Computed values

With DFT-LDA, we obtain for a (110)-oriented surface of HfTaSi (space group No. 69) (t_film = 4.5 Å) a work function of 4.2 eV.
With DFT (r2SCAN), we obtain for the (10-10) surface of ZrVC2 (space group R-3m) (3.6 Å film) a work function of 3.2 eV.